PBE0-D3(BJ) predicts that gaseous [CaF2]2 has a shortest centre–ligand Ca–F bond length of 1.995 angstrom, a longest calcium-fluorine distance from centre to ligand of 2.287 angstrom, an intrinsic atomic orbital charge on the central Ca of 1.87 e, a Q_Bader of the central Ca of 1.64 e and a M–M distance, where M is the central atom of 2.955 angstrom.
HSE06 on r2SCAN geometries gives an O atom (bonded to 1 In and 2 Ga; 3.77 Å from the defect) at an O vacancy (charge 0; the missing O was bonded to 3 Ga; nearest metals Ga at 1.4 Å, Ga at 1.7 Å, Ga at 2.1 Å, Ga at 3.5 Å and Ga at 3.5 Å) in amorphous indium gallium zinc oxide with an atomic ratio of In:Ga:Zn = 1:3:2 (remark: such values missed their lab check; a learned potential made the glass) a ¹⁷O QCC (C_Q) of 2.95 MHz.
a collision-limit estimate on ωB97M-V//PBE0-D3(BJ) with Lindemann falloff gives the gas-phase reaction Al(hfac)I2 → Al(hfac)I + I (hfac: hexafluoroacetylacetonate) (remark: not checked against measurements) an upper bound on the rate constant as log10(k/s⁻¹), 300 °C, 100 Pa N2 of -7.8.
rev-vdW-DF2 gives the Sb monomer on monolayer WS2 (unreacted on the surface) (remark: the same calculation in r2SCAN+rVV10 missed its lab check) an adsorption energy relative to the isolated gas-phase atom (positive = exothermic) of 0.29 eV.
r2SCAN predicts that an O atom (bonded to 3 In and 1 Zn; 2.81 Å from the defect) at an O vacancy holding two H (charge 0; as two H on metals; the missing O was bonded to 3 In and 1 Zn; nearest metals In at 1.8 Å, Zn at 2.0 Å, In at 2.2 Å, In at 2.6 Å and Ga at 3.5 Å) in amorphous InGaZnO4 (remark: such values missed their lab check; a learned potential made the glass; includes a lasting rearrangement of the glass; the sign means little, as η is near 1) has a ¹⁷O QCC (C_Q) of 2.26 MHz and an electric field gradient asymmetry parameter of 0.98.
ωB97M-V/SMD//B3LYP-D4 gives the second transition state in the aqueous cleavage of the Si-H bond of Si(GeH3)(OH)2-H (a cluster model of SiGe) by HF2⁻ (3 further explicit waters, etchant at 1 mol/L, associative path; at this point: Si-H breaks and H transfer) a WBI of the Si–H bond to the leaving group of 0.34, an IAO charge on the central Si atom of 1.50 e and an IAO charge on the leaving H of -0.33 e.
LDA predicts that wurtzite GaN doped with 16.7% B on the cation sites ((0001) layer under equibiaxial strain of +2%, one Ga40B8N48 special quasi-random cell, domain-wall-free polarity inversion through the h-BN-like layered structure) has a ferroelectric polarization Ps along c, half of the total reversal 2P_s of 139.7 μC/cm2.
r2SCAN+rVV10 predicts that the reaction hexyne → C6H9* + H* (by C-H scission, with the H going to the surface's N; hexyne = 3-hexyne) on bare TiN(100) (1.16 nm² cell) has a length of the H-N bond created by the reaction, measured in the product of 1.03 angstrom.
BEEF-vdW on rescaled rev-vdW-DF2 geometries predicts that Ag in place of one Si atom 3.1 Å below the Si-terminated C54-TiSi2(111) surface (axes a < b < c) (remark: the same calculation in rev-vdW-DF2 missed its lab check on pure metals; the clean surface is partly reconstructed) has a substitution energy of Ag for Si relative to bulk Ag and bulk Si of 1.93 eV and a ΔE_seg (this site minus the equivalent site at 4.4 Å depth) of -0.23 eV.
rev-vdW-DF2//r2SCAN+rVV10 gives the reaction N-H* + MoO2Cl2 → N-MoO2Cl* + HCl on AlN(0001) with 3/4 ML NH2 and 1/4 ML NH3 on the top-layer Al atoms (surface cell area 1.00 nm²) (remark: r2SCAN+rVV10 missed its lab check on barriers; a higher saddle may lie on the way; a lower path may exist; other bonds change too; the polar slab has an unscreened field; the saddle may be that of another motion) a TS energy relative to separated reactants of 0.02 eV.
TASK predicts that an O vacancy with added S near the interface of amorphous SiO2 on amorphous InGaZnO4 (model 2) (5.7 Å into the amorphous SiO2 from interface 1) (remark: one site in one model; one charge is only metastable; the same calculation in HSE06 missed its lab check) has a thermodynamic charge-state transition energy (+1/0) measured from the valence band top of amorphous InGaZnO4 of -0.26 eV.
a collision-limit estimate on PBE0-D3(BJ) predicts that the gas-phase reaction SMe → S + Me (remark: not checked against measurements) has an upper-bound log10 k(p→∞) at 200 °C, with k in s⁻¹ of -18.2, an upper-bound log10 k(p→∞) at 300 °C, with k in s⁻¹ of -12.1 and an upper-bound log10 k(p→∞) at 400 °C, with k in s⁻¹ of -7.9.